First-principles data

When an F atom (bonded to W; F-W 1.84 Å; one of 2 alike) of intact adsorbed WF6 on hydroxylated m-HfO2(-111) slab with 2.3 singly coordinated and 2.3 bridge-bonded OH groups per nm² of surface (at a coverage of 0.76/nm²) is calculated with HSE06 ΔSCF on r2SCAN+rVV10 geometries (remark: its lab check passed, but had no case like this), the EB(F 1s) (adsorbate-free surface E_vac = 0, calibrated to one experimental line) is 690.39 eV.

We ran LDA on r2SCAN+rVV10 geometries on Al dopant on the Ti sublattice at the (100)-plane 180° domain wall in tetragonal PbTiO3 (a, b lattice-matched to SrTiO3, defect charge -1 e, position (0.5, 0.5, 0.5) in fractions of the non-polar parent unit cell, 1 defect/65 Å² of domain wall) (remark: not checked against measurements; uncorrected for its images' field, which can attract the wall) and found that its binding energy of the defect to the domain wall, positive for attraction is 0.124 eV and its abs(ΔE) between the two domains is 0.002 eV.

We ran transition-state theory on HSE06-D3(BJ)//r2SCAN+rVV10 on HfCl4 adsorbed on a full inhibitor layer of butanethiol (bound by BuSH + OH* → C4H9S* + H2O; 5.7 per nm²) on OH-covered wurtzite CoO(0001) (5.7 bridging OH/nm²) as a model for the native oxide on Co (1.40 nm² slab cell, gas phase at 10 Pa) (remark: not checked against measurements; with estimated vibrations) and found that its base-10 logarithm of the equilibrium fractional coverage of the intact adsorbate at 250 °C, without reactions is -9.9.

When C* on Rh(111) with 6.0 pre-adsorbed CO* per nm² (supercell area of 1.01 nm²) is calculated with rev-vdW-DF2 (remark: this method missed its lab check on clean surfaces), the reaction energy of formation from gaseous CH4 and gaseous H2 is 1.67 eV and the shift in adsorption energy vs. the clean surface (positive if weaker) is 0.27 eV.

We ran rev-vdW-DF2 on subsurface interstitial Cl under the Si-terminated tetragonal MoSi2(112) surface (1.2 Cl atoms/nm², most stable site 2.15 to 4.3 Å deep) (remark: metastable, as a structure with a displaced host atom lies over 1 eV lower) and found that its height of Cl relative to the top atomic plane of the clean surface is -4.20 Å, its distance from the chlorine atom to its nearest molybdenum neighbor is 2.22 Å, its distance from the chlorine atom to its nearest silicon neighbor is 2.22 Å and its q_Bader(Cl) is -1.11 e.

We ran r²SCAN on a Ga vacancy near the interface of Al2O3 on GaN(0001) (in GaN, 4.2 Å from interface 2 (GaN (000-1), N face, against Al2O3), 4 N neighbours) (remark: one site in one model; the defect moves or rebonds away from this site; includes a wider rearrangement of the stack; not converged with the cell's size; a broken-symmetry spin state; the same calculation in HSE06 missed its lab check) and found that its effective correlation energy U_eff at charge state +2 is -0.50 eV and its effective correlation energy U_eff at charge state +1 is -0.11 eV.

We ran LAK + Boltzmann transport with a constant relaxation time on PtPb2 (space group I4/mcm) (r2SCAN structure) (remark: the same calculation in r2SCAN missed its lab check on Hall coefficients for a constant mean free path; the mean Hall coefficient's sign depends on the scattering that is assumed) and found that its 295 K ordinary Hall coeff. (low field, B along a, − for electrons, + for holes) is 0.068 ×10⁻¹⁰ m³/C, its low-field ordinary Hall coeff. (295 K, B ∥ c, n-type negative) is -1.50 ×10⁻¹⁰ m³/C and its ordinary Hall coefficient R0 in the weak-field limit at 295 K, averaged over directions (negative for electron-like carriers) is -0.455 ×10⁻¹⁰ m³/C.

We ran PBEsol on r2SCAN geometries on thallium interstitial in amorphous SiO2 (total charge +1, sample mean over the set of cells) (remark: the same calculation in r2SCAN missed its lab check; a learned potential made the glass) and found that its ΔE‡ for 10 Å migration from the lowest-energy site is 0.84 eV.

We ran rev-vdW-DF2//r2SCAN+rVV10 on the reaction Sn* + 4 F* + HCl(g) → Sn vacancy + SnF3Cl(g) + HF(g) at a top Sn atom (originally bonded to 6 F) on SnF4(001) facet (1.65 nm² supercell) (remark: r2SCAN+rVV10 missed its lab check on which materials etch) and found that its total reaction energy per atom removed is 2.86 eV.

We ran ωB97M-V//r2SCAN+rVV10 on the etch reaction InF3(s) + HCOOH(g) → InF2(HCOO)(g) + HF(g) of bulk InF3 (space group R-3c) (remark: only r2SCAN+rVV10 has a lab check's verdict) and found that its total reaction energy per atom removed is 2.89 eV.

We ran scalar-relativistic LDA on an isolated pair of neutral Ti and Ga atoms (lowest electronic state found, head-on collision, by centre-of-mass energy) (remark: not checked against measurements) and found that its distance of closest approach at 1 eV is 1.802 Å, its distance of closest approach at 3 eV is 1.687 Å, its distance of closest approach at 10 eV is 1.480 Å, its distance of closest approach at 30 eV is 1.247 Å, its distance of closest approach at 100 eV is 0.982 Å and its distance of closest approach at 300 eV is 0.740 Å.

When a Zn atom (neighbours O at 1.95, 2.00, 2.02 and 2.10 Å; nearest metal Ga at 2.61 Å; 1.98 Å from the defect) at an O vacancy (charge +1; the missing O was bonded to 1 Ga and 3 Zn; nearest metals Ga at 1.6 Å, Zn at 2.0 Å, Zn at 2.0 Å, Zn at 2.6 Å and Zn at 3.5 Å) in amorphous phase of In-Ga-Zn-O with 1:3:6 cation stoichiometry is calculated with r²SCAN (remark: not checked against measurements; a learned potential made the glass; the isotropic part lacks core polarization; this form is never the stable one in HSE06), the ⁶⁷Zn isotropic hyperfine parameter A_iso is -9.0 MHz, the ⁶⁷Zn HFC tensor principal value of least magnitude is -7.6 MHz, the intermediate-magnitude principal value of the ⁶⁷Zn hyperfine tensor is -9.3 MHz and the largest-magnitude principal value of the ⁶⁷Zn hyperfine tensor is -10.1 MHz.

When an O atom (bonded to 2 In and 1 Zn; 3.37 Å from the defect) at interstitial H (charge -1; as a hydroxyl; nearest metals Zn at 2.3 Å, In at 2.5 Å, Zn at 2.5 Å, In at 2.6 Å and Ga at 2.7 Å) in amorphous In-Ga-Zn oxide (In:Ga:Zn = 2:1:2) is calculated with r²SCAN (remark: not checked against measurements; a learned potential made the glass; it may ionize in a larger cell; metals trap two of the electrons, and in HSE06 such forms are almost never as stable as charge +1; includes a lasting rearrangement of the glass; without the cell's charged background, about 0.2 eV higher per unit of positive charge; with the core hole its sign may differ), the O 1s binding energy shift in the initial-state approximation, relative to the O mean in the pristine film is -0.38 eV and the O 1s BE shift (initial state only, same atom, defective minus pristine) is -0.13 eV.

When interstitial F at the Σ3 (112)[1-10] symmetric tilt grain boundary in fluorite CoSi2 (solute coverage 0.96 atoms/nm²) is calculated with r2SCAN + Landauer transport (remark: this method missed its lab check on pure metals' clean boundaries; may not be converged), the change in specific resistance relative to the clean grain boundary is 0.1 fΩ m², the specific resistance is 1.81 fΩ m², the mean electron reflection probability is 59.4 % and the Landauer–Büttiker conductance per unit area is 0.3287 ×10¹⁵ S/m².

We ran r²SCAN on an O atom (bonded to 2 In, 1 Ga and 1 Zn; 3.15 Å from the defect) at an O vacancy holding two H (charge +2; as one H on metal and a hydroxyl; the missing O was bonded to 2 In and 1 Ga; nearest metals Ga at 1.8 Å, In at 2.4 Å, Zn at 2.9 Å, In at 3.0 Å and In at 3.7 Å) in amorphous InGaZnO4 (cooled at 270 K/ps) (remark: not checked against measurements; a learned potential made the glass; without the cell's charged background, about 0.2 eV higher per unit of positive charge; with the core hole its sign may differ) and found that its O 1s binding energy shift in the initial-state approximation, relative to the O mean in the pristine film is -0.05 eV and its O 1s BE shift (initial state only, same atom, defective minus pristine) is -0.19 eV.

When a two-atom system of uncharged Sr and La in free space (lowest electronic state found, positive when La carries the partial positive charge) is calculated with scalar-relativistic r2SCAN, the permanent dipole moment (PDM) at R = 0.35 Å is -0.65 D, the permanent dipole moment (PDM) at R = 0.4 Å is -2.00 D, the permanent dipole moment (PDM) at R = 0.45 Å is -2.13 D, the permanent dipole moment (PDM) at R = 0.5 Å is -1.70 D, the permanent dipole moment (PDM) at R = 0.6 Å is -1.25 D and the permanent dipole moment (PDM) at R = 0.7 Å is -0.27 D.